Calculated properties

At the r²SCAN level, an In atom (neighbours O at 2.10, 2.12, 2.13, 2.14 and 2.30 Å; H at 2.18 Å; nearest metal Zn at 2.85 Å; 2.18 Å from the defect) at an O vacancy holding two H (charge +1; as H2; the missing O was bonded to 2 In, 1 Ga and 1 Zn; nearest metals Zn at 2.2 Å, Ga at 2.3 Å, In at 2.6 Å, In at 2.6 Å and Ga at 3.2 Å) in low-density amorphous InGaZnO₄ (4.75 g/cm³) (remark: a learned potential made the glass; this form is never the stable one in HSE06) shows a net s spin on the atom (in its PAW sphere) of 0.016 electrons, a net p spin on the atom (in its PAW sphere) of 0.014 electrons and a net d spin on the atom (in its PAW sphere) of 0.010 electrons.